{"compound": "dissociation step *SiCl₃N(CH₃)₂ → *N(CH₃)₂ + *SiCl₃ on the (110) facet of CoSi₂ terminated by both Co and Si", "method": "rev-vdW-DF2", "remark": "DFT didn't follow the whole path", "length of the breaking N-Si bond in the transition state [angstrom]": 1.77, "magnitude of the TS imaginary frequency with the slab atoms held fixed [cm⁻¹]": 131, "net Bader charge of the adsorbate at the transition state [e]": -0.12, "ZPE difference between transition state and initial state [eV]": -0.02}
{"compound": "(Sr, Zr) co-substituted perovskite CaTiO₃ (2 Sr on Ca sites and 2 Zr on Ti sites per 8 formula units)", "system": "disorder modeled by one SQS, zero external stress, Cc space group, a ≤ b ≤ c in pseudocubic notation", "method": "DFT-LDA", "remark": "not checked against measurements", "a [angstrom]": 3.830, "unit-cell edge length b [angstrom]": 3.830, "lattice parameter c [angstrom]": 3.889, "volume per f.u. [Å3]": 57.04}
{"compound": "amorphous Ga-Zn oxide (Ga:Zn = 2:1)", "system": "Ga atom (neighbours O at 1.81, 1.88, 1.88 and 1.89 Å; nearest metal Ga at 2.88 Å; 2.05 Å from the defect) at an O vacancy (charge +1; the missing O was bonded to 2 Ga and 2 Zn; nearest metals Zn at 1.8 Å, Zn at 1.8 Å, Ga at 2.1 Å, Ga at 2.4 Å and Ga at 3.5 Å)", "method": "HSE06 on r2SCAN geometries", "remark": "a learned potential made the glass; this form is never the stable one in HSE06", "s contribution to the local spin moment in the PAW sphere [electrons]": 0.003, "l = 1 projected spin population in the atom's PAW augmentation sphere [electrons]": 0.002, "n_d↑ − n_d↓ in the atom's PAW sphere [electrons]": 0.005}
{"compound": "amorphous In-Zn oxide (In:Zn = 2:1)", "system": "Zn atom (bonded to 4 O; 3.86 Å from the defect) at an O vacancy (charge 0; the missing O was bonded to 3 In; nearest metals In at 1.3 Å, In at 1.7 Å, In at 3.4 Å, Zn at 3.5 Å and In at 3.5 Å)", "method": "LAK on r2SCAN geometries", "remark": "such values missed their lab check; a learned potential made the glass; the structure isn't a minimum in HSE06; it may ionize in a larger cell; includes a lasting rearrangement of the glass", "⁶⁷Zn quadrupolar coupling constant C_Q [MHz]": 17.5}
{"compound": "third transition state in the aqueous cleavage of the Si-O bond of SiF3-OAl(OH)2(H2O) (a cluster model of a silicate of Al) by water", "system": "3 further explicit waters, in pure water, associative path; at this point: Si-O breaks", "method": "ωB97M-V/SMD//B3LYP-D4", "Wiberg bond index of the Si–O bond to the leaving group": 0.09, "IAO net charge q(Si) of the central atom [e]": 2.10, "IAO atomic charge on the departing O atom [e]": -0.95}
{"compound": "wurtzite gallium nitride", "space_group": "P6₃mc", "system": "complex formed by iron on the gallium site and a missing nitrogen atom, spin magnetic moments of 4 and 5 μB in charge states +2 and +1, respectively", "method": "DD-r2SCAN + one-dimensional multiphonon theory with HSE06 coupling", "remark": "from an extrapolated curve; such values missed their lab check badly, and real capture can be far faster", "direct multiphonon hole capture cross-section at 300 K, charge state +1 [cm²]": 6e-18}
{"compound": "clean monoclinic ZrO₂(1̄11)", "system": "reaction GaMe3 → GaMe2* + Me* (dissociative adsorption), periodic cell with a 1.33 nm² cross section", "method": "HSE06-D3(BJ)//r2SCAN+rVV10", "remark": "not checked against measurements", "reactant adsorption energy (negative if bound) [eV]": -1.71, "reaction energy relative to the separated reactants [eV]": -1.31}
{"compound": "RhH(CO)₄ adsorbed on Rh(111) already carrying 7.9 CO adsorbates per square nanometre", "system": "simulation cell of 1.01 nm² in the surface plane", "method": "optB88-vdW//rev-vdW-DF2", "remark": "the same calculation in rev-vdW-DF2 missed its lab check on clean surfaces; a bond is so stretched that an adsorbate may be little more than its pieces; a ligand is bound by another atom than usual; a pose with a barely broken bond is lower; an adsorbed state may be short-lived; it may split as it lands", "E_ads − E_ads(clean surface), positive if weaker [eV]": 1.03}
{"compound": "bare AlN(10-10)", "system": "ordered monolayer of the alcohol C4H10O (R-OH → RO* + H*, R = butyl, H* on a surface anion), 2.59 molecules per nm², 2 per cell", "method": "rev-vdW-DF2", "remark": "not checked against measurements", "monolayer formation energy per molecule from the uncoated substrate and the vapor (negative values favorable) [eV]": -3.47, "grafting energy per unit area from the vapour onto the ungrafted surface (negative = favourable) [eV/nm²]": -9.0}
{"compound": "interstitial hydrogen in amorphous indium gallium zinc oxide (In:Ga:Zn = 3:1:1)", "system": "168-atom cell, configuration 6", "method": "r2SCAN + transition-state theory", "remark": "a learned potential made the glass; the activation energy is too high, to judge by measurements", "activation energy for defect diffusion (charge +1, 100–400 °C) [eV]": 1.35, "log10 of the diffusion pre-exponential factor D_0 in cm²/s, charge state +1, 100 to 400 °C": -2.4}
{"compound": "amorphous In-Ga-Zn oxide (In:Ga:Zn = 5:1:6)", "system": "In atom (with a share of the trapped electrons; neighbours O at 2.08, 2.20, 2.24 and 2.25 Å; nearest metal Zn at 2.71 Å; 2.08 Å from the defect) at an O vacancy (charge 0; the missing O was bonded to 3 In and 1 Zn; nearest metals Zn at 1.6 Å, In at 2.1 Å, In at 2.3 Å, In at 2.8 Å and In at 2.9 Å)", "method": "r2SCAN meta-GGA", "remark": "a learned potential made the glass", "change in s-orbital occupation in the atomic sphere relative to the same atom in the defect-free structure": 0.09}
{"compound": "titanium at the Σ5 (210)[001] symmetric tilt grain boundary in fcc aluminum", "system": "solute on the Al site 1.3 Å away from the interface plane, boundary area of 0.89 nm² per solute atom", "method": "r2SCAN meta-GGA", "remark": "this method missed its lab check; may depend on the cell's size", "dopant or impurity segregation energy, bulk Al substitutional site as zero (negative if trapped) [eV]": 0.54}
{"compound": "clean (110) surface of tungsten", "system": "band of the C-C stretch of CH bonded to two C and Ru (mixed with the bend of CH bonded to two C and Ru; the higher in wavenumber of 2 such; 2 modes per cell) at the reacting site after the step RuCp2 → Ru(C5H5)* + C5H5*, lateral cell size 1.1 nm²", "method": "DFT (PBEsol)", "remark": "such values missed their lab check in r2SCAN+rVV10; the product may have lower forms", "harmonic band position averaged over modes with intensities as weights [cm⁻¹]": 1352}
{"compound": "H at an interstitial site in amorphous In-Sc oxide (In:Sc = 5:1 at. ratio)", "system": "in charge state +1, bonded as H–O(In)3 with O–In distances 2.21, 2.21, 2.23 Å, next O 1.83 Å from H", "method": "r2SCAN meta-GGA", "remark": "a learned potential made the glass; this method's wavenumbers just missed their lab check", "harmonic O–H bond-stretching wavenumber [cm⁻¹]": 3238, "d_O-H [angstrom]": 0.991, "net Bader charge of H [e]": 0.61}
{"compound": "vapor-phase ligand metathesis of RuCl₄ with SiH₂Cl₂ giving RuHCl₃ and SiHCl₃", "method": "ωB97M-V//ωB97X-D3(BJ)", "Eckart tunneling correction factor for the highest transition state at 100 °C": 1, "Eckart tunneling correction factor for the highest transition state at 200 °C": 1, "Eckart tunneling correction factor for the highest transition state at 300 °C": 1, "Eckart tunneling correction factor for the highest transition state at 400 °C": 1}
{"compound": "silicon-I", "system": "complex formed by a substitutional zinc impurity and interstitial lithium, charge 0, spin 1/2, about C1 symmetry, nucleus: Si with 4 Si at 2.36 to 2.37 Å, 5.91 Å from the atom with the most spin", "method": "PBEsol on HSE06 geometries", "remark": "probably depends on the cell's size; the isotropic part lacks core polarization", "²⁹Si isotropic hyperfine coupling constant [MHz]": -5.29, "anisotropic HF interaction constant b for ²⁹Si (defined by A∥ = a + 2b) [MHz]": -3.57}